DFT results

orthorhombic germanium selenide, germanium-site boron (BGe) by HSE06 -> d$_{min}$(B–Se), q = +1 1.94 Å, Δr(B) from the lattice site, q = +1 1.17 Å, d$_{min}$(B–Se), q = -1 2.01 Å, Δr(B) from the lattice site, q = -1 1.68 Å